DFT results

V2MnNi3Ga2 in Pn-3m by DFT-PBEsol → formation energy from the elements -0.31 eV per atom
hexagonal In3AuCa3Ge2 in P-62m, hexagonal, (10-10) surface, 12.7-Å-thick slab by DFT-PBEsol → workfunction 3.21 eV